Task: estimate the r2SCAN meta-GGA result for cubic PdPtIn2 (No. 225).
Answer: elastic constant (C11) 166 GPa, elastic constant (C12) 139 GPa and elastic constant (C44) 54.5 GPa

Task: estimate the r2SCAN meta-GGA result for monoclinic Ti2PdGe2 (No. 12).
Answer: elastic constant (C44) 65.5 GPa, elastic constant (C55) 71.8 GPa, elastic constant (C66) 61.7 GPa, elastic constant (C15) 11.2 GPa, elastic constant (C25) 11.9 GPa and elastic constant (C35) 3.3 GPa

Q: What does r2SCAN meta-GGA give for TaRuGe (P-6m2)?
A: The elastic constant (C11) is 418 GPa, the elastic constant (C12) is 239 GPa, the elastic constant (C13) is 100 GPa, the elastic constant (C33) is 431 GPa and the elastic constant (C44) is 68.3 GPa.

Task: estimate the r2SCAN meta-GGA result for Ti6GeTe2 (P-62m).
Answer: elastic constant (C11) 174 GPa, elastic constant (C12) 116 GPa, elastic constant (C13) 80.8 GPa, elastic constant (C33) 176 GPa and elastic constant (C44) 55.1 GPa